Calculated properties

When neutral V_As (site 3 of 3) in In4GaP2As3 [P1, #1] (30-atom cell) is calculated with DFT (r2SCAN), the average nearest-neighbor outward relaxation at the defect site is -0.222 angstrom and the maximum host-atom displacement Δr_max is 0.565 angstrom.

We ran DFT (r2SCAN) on neutral Cu_Zn in copper zinc iodide Cu2ZnI4 [P-42m, #111] (28-atom cell) and found that its average nearest-neighbor outward relaxation at the defect site is -0.032 angstrom and its maximum host-atom displacement Δr_max is 0.050 angstrom.

We ran r2SCAN+rVV10 on a neutral S-on-Mo antisite (next to 6 S) in Mo3Re2S7Te3 [Cm] (30-atom cell) and found that its average nearest-neighbor outward relaxation at the defect site is 0.073 angstrom and its maximum host-atom displacement Δr_max is 0.126 angstrom.

We ran DFT (PBEsol) on neutral V_Zn in Ti2Pt2NiCuZn2 [P-4m2, #115] (32-atom cell) and found that its average nearest-neighbor outward relaxation at the defect site is -0.091 angstrom and its maximum host-atom displacement Δr_max is 0.260 angstrom.

When neutral V_La (12-fold site) in La2Zn2In3 intermetallic [P2_1/m, #11] (28-atom cell) is calculated with DFT (r2SCAN), the average nearest-neighbor outward relaxation at the defect site is -0.035 angstrom and the maximum host-atom displacement Δr_max is 0.176 angstrom.

When neutral V_Mo in MoMn2Al intermetallic [Fm-3m, #225] (32-atom cell) is calculated with DFT (r2SCAN) (remark: doubtful), the average nearest-neighbor outward relaxation at the defect site is -0.059 angstrom and the maximum host-atom displacement Δr_max is 0.059 angstrom.

When neutral V_Pt (next to 2 Fe, 7 Ni and 3 Pt) in Fe2Pt5Ni5 intermetallic [C2/m, #12] (36-atom cell) is calculated with DFT (r2SCAN), the average nearest-neighbor outward relaxation at the defect site is -0.058 angstrom and the maximum host-atom displacement Δr_max is 0.163 angstrom.

We ran DFT (r2SCAN) on neutral P_V (14-fold site) in V5B2P [I4/mcm, #140] (32-atom cell) and found that its average nearest-neighbor outward relaxation at the defect site is 0.003 angstrom and its maximum host-atom displacement Δr_max is 0.146 angstrom.

We ran DFT (r2SCAN) on neutral S_Pb (site 6 of 6) in Pb3S2Se [Cm, #8] (36-atom cell) and found that its average nearest-neighbor outward relaxation at the defect site is 0.013 angstrom and its maximum host-atom displacement Δr_max is 0.445 angstrom.

When a neutral N vacancy in Mg2YSnN [P4/mmm] (30-atom cell) is calculated with DFT (r2SCAN), the average nearest-neighbor outward relaxation at the defect site is 0.061 angstrom and the maximum host-atom displacement Δr_max is 0.070 angstrom.

When neutral V_Zn (site 1 of 2) in Cu2Zn3 intermetallic [Fdd2, #43] (30-atom cell) is calculated with DFT (r2SCAN), the average nearest-neighbor outward relaxation at the defect site is -0.062 angstrom and the maximum host-atom displacement Δr_max is 0.238 angstrom.

We ran DFT (r2SCAN) on a neutral Ga vacancy (site 2 of 3) in Ga7P6As [R3] (28-atom cell) and found that its average nearest-neighbor outward relaxation at the defect site is -0.152 angstrom and its maximum host-atom displacement Δr_max is 0.260 angstrom.